Task: estimate the r2SCAN result for tetragonal LaCoSi3 (I4mm).
Answer: mean energy of a set of vacancies 1.59 eV

Q: What does r2SCAN give for A15 niobium-germanium?
A: The mean energy of a set of vacancies is 1.72 eV.